r2SCAN+rVV10 run on Tl2BiCu3Se4 (P-1) finished: volume = 23.8 Å³/atom
r2SCAN+rVV10 run on KHf2N3 (P-3m1) finished: volume = 13.7 Å³/atom
DFT (r2SCAN) run on NaBa2H5 (I4mm) finished: volume = 17.4 Å³/atom
DFT (r2SCAN) run on LaCuGe (P63/mmc) finished: volume = 22.0 Å³/atom